Calculated properties

Formula & Symmetry & Case & Method & Mean atomic volume [A^3/atom] \\
\hline
Hf$_{2}$ZrMoN$_{4}$ & P3m1 & at p = 10 GPa & DFT (PBEsol) & 11.0 \\